Relaxed structures from a DFT study of NH2 adsorbed on Al/Co-terminated CoAl(110) precovered with 3.3 I per nm²

They can include metastable forms and reference structures, such as a clean host or a free molecule. Learned potentials proposed many of the starting structures, and made any amorphous part.

A slab (Al32Co32H2I3N), relaxed in rev-vdW-DF2 with the first 32 atoms held:
70
Lattice="9.8332 0 0 -3.2777 9.2708 0 0 0 22.5" pbc="T T F"
Al 0 0 6
Co 2.458 0 6
Al 4.917 0 6
Co 7.375 0 6
Co -0.819 2.318 6
Al 1.639 2.318 6
Co 4.097 2.318 6
Al 6.555 2.318 6
Al -1.639 4.635 6
Co 0.819 4.635 6
Al 3.278 4.635 6
Co 5.736 4.635 6
Co -2.458 6.953 6
Al 0 6.953 6
Co 2.458 6.953 6
Al 4.917 6.953 6
Co 0.819 1.159 8.007
Al 3.278 1.159 8.007
Co 5.736 1.159 8.007
Al 8.194 1.159 8.007
Al 0 3.477 8.007
Co 2.458 3.477 8.007
Al 4.917 3.477 8.007
Co 7.375 3.477 8.007
Co -0.819 5.794 8.007
Al 1.639 5.794 8.007
Co 4.097 5.794 8.007
Al 6.555 5.794 8.007
Al -1.639 8.112 8.007
Co 0.819 8.112 8.007
Al 3.278 8.112 8.007
Co 5.736 8.112 8.007
Al 0.001 0.008 10.035
Co 2.471 0.01 10.021
Al 4.913 0.006 10.048
Co 7.375 0.002 10.004
Co -0.813 2.312 10.006
Al 1.637 2.312 10.006
Co 4.09 2.303 10.024
Al 6.554 2.317 10.012
Al -1.633 4.628 10.039
Co 0.809 4.644 9.987
Al 3.282 4.648 10.005
Co 5.738 4.634 9.998
Co 7.366 6.947 9.987
Al -0.003 6.953 10.001
Co 2.456 6.959 9.997
Al 4.911 6.953 10.011
Co 2.427 3.509 11.882
Co 5.792 1.219 11.999
Co 0.846 1.276 12.014
Co 7.337 3.42 11.995
Al 4.851 3.531 12.04
Al 6.625 5.737 12.04
Co -0.78 5.848 11.989
Co 4.129 5.844 12.002
Co 0.78 8.039 11.977
Co 5.691 8.049 11.986
Al -1.722 8.14 11.973
Al 3.203 8.166 12.05
Al 8.28 1.112 12.06
Al -0.047 3.529 12.077
Al 1.703 5.762 12.054
Al 3.367 1.114 12.205
N 2.062 1.315 13.615
H 1.991 2.176 14.164
I 4.951 6.939 14.228
I -0.12 7.055 14.237
H 1.95 0.534 14.272
I 6.544 2.328 14.25

A slab (Al32Co32H2I3N), relaxed in rev-vdW-DF2 with the first 32 atoms held:
70
Lattice="9.8332 0 0 -3.2777 9.2708 0 0 0 22.5" pbc="T T F"
Al 0 0 6
Co 2.458 0 6
Al 4.917 0 6
Co 7.375 0 6
Co -0.819 2.318 6
Al 1.639 2.318 6
Co 4.097 2.318 6
Al 6.555 2.318 6
Al -1.639 4.635 6
Co 0.819 4.635 6
Al 3.278 4.635 6
Co 5.736 4.635 6
Co -2.458 6.953 6
Al 0 6.953 6
Co 2.458 6.953 6
Al 4.917 6.953 6
Co 0.819 1.159 8.007
Al 3.278 1.159 8.007
Co 5.736 1.159 8.007
Al 8.194 1.159 8.007
Al 0 3.477 8.007
Co 2.458 3.477 8.007
Al 4.917 3.477 8.007
Co 7.375 3.477 8.007
Co -0.819 5.794 8.007
Al 1.639 5.794 8.007
Co 4.097 5.794 8.007
Al 6.555 5.794 8.007
Al -1.639 8.112 8.007
Co 0.819 8.112 8.007
Al 3.278 8.112 8.007
Co 5.736 8.112 8.007
Al 0.003 0.003 10.041
Co 2.462 0.01 10.005
Co 7.389 0.009 10.029
Al 1.634 2.309 10.007
Co 4.103 2.311 9.999
Al 6.554 2.314 10.017
Co 9 2.304 10.026
Al -1.629 4.625 10.032
Co 0.821 4.644 9.979
Al 3.279 4.633 10.011
Co 5.737 4.629 9.996
Co -2.45 6.941 9.986
Al 4.913 6.942 9.991
Al 0.006 6.955 10.011
Co 2.46 6.957 10.001
Al 4.92 0.005 10.051
Co 2.44 3.44 11.919
Co 5.733 7.984 11.93
Co 0.897 1.119 12.023
Co 5.806 1.197 12.006
Co 7.365 3.407 11.979
Al -0.004 3.511 12.008
Al 4.843 3.523 12.048
Al 6.648 5.715 12.027
Co -0.746 5.829 11.998
Co 4.136 5.83 11.977
Co 0.806 8.044 12
Al -1.668 8.115 12.021
Al 3.322 1.135 12.102
Al 1.726 5.742 12.052
Al 3.232 8.154 12.054
Al 8.266 1.111 12.207
N -0.266 1.181 13.652
H -0.126 0.354 14.239
I 6.319 2.505 14.24
I 4.975 6.898 14.219
H -0.204 2.002 14.262
I -0.071 6.995 14.25
